{"formula": "PbNb2CF2", "sg": "P-3m1", "xc": "r2SCAN+rVV10", "calculated density [g/cm^3]": 7.94, "E_compound − E_competing phases [meV per atom]": 155, "E_coh [eV per atom]": 5.89, "density of states at the Fermi level [per eV per atom]": 0.33}
{"formula": "sodium samarium selenide NaSmSe2", "sg": "R3m", "xc": "r2SCAN+rVV10", "calculated density [g/cm^3]": 5.10, "E_compound − E_competing phases [meV per atom]": 51}
{"formula": "lanthanum cobalt germanide LaCoGe2", "sg": "Cmcm", "xc": "r2SCAN", "calculated density [g/cm^3]": 7.34, "E_compound − E_competing phases [meV per atom]": -23, "density of states at the Fermi level [per eV per atom]": 0.34}
{"formula": "bismuth indium selenide BiInSe3", "sg": "R3m", "xc": "r2SCAN+rVV10", "calculated density [g/cm^3]": 6.85, "E_compound − E_competing phases [meV per atom]": 4, "E_coh [eV per atom]": 3.21}
{"formula": "titanium silicide Ti3Si", "sg": "Pm-3n", "xc": "r2SCAN", "calculated density [g/cm^3]": 4.58, "E_coh [eV per atom]": 5.13, "density of states at the Fermi level [per eV per atom]": 1.19}
{"formula": "Cs2PdI6", "sg": "Fm-3m", "xc": "r2SCAN+rVV10", "calculated density [g/cm^3]": 5.23, "E_compound − E_competing phases [meV per atom]": -27, "E_coh [eV per atom]": 2.58}
{"formula": "CsSbTe", "sg": "P21/m", "xc": "r2SCAN+rVV10", "calculated density [g/cm^3]": 4.68, "E_compound − E_competing phases [meV per atom]": 77, "E_coh [eV per atom]": 2.71}
{"formula": "titanium aluminum boride Ti2AlB2", "sg": "P-6m2", "xc": "r2SCAN", "calculated density [g/cm^3]": 3.99, "E_compound − E_competing phases [meV per atom]": 19, "E_coh [eV per atom]": 5.88, "density of states at the Fermi level [per eV per atom]": 0.28}
{"formula": "Cs2PbGeBr6", "sg": "P2_1/m", "xc": "r2SCAN", "calculated density [g/cm^3]": 4.31, "E_compound − E_competing phases [meV per atom]": 27, "E_coh [eV per atom]": 2.95}
{"formula": "Sr2GeO4", "sg": "P2_1/c", "xc": "r2SCAN", "calculated density [g/cm^3]": 4.96, "E_compound − E_competing phases [meV per atom]": -51, "E_coh [eV per atom]": 5.44}
{"formula": "Ba2SrBiN", "sg": "Amm2", "xc": "r2SCAN+rVV10", "calculated density [g/cm^3]": 6.11, "E_compound − E_competing phases [meV per atom]": 62, "E_coh [eV per atom]": 3.78}
{"formula": "BaPb2Br2F4", "sg": "I4/mmm", "xc": "r2SCAN+rVV10", "calculated density [g/cm^3]": 6.91, "E_compound − E_competing phases [meV per atom]": 22, "E_coh [eV per atom]": 4.31}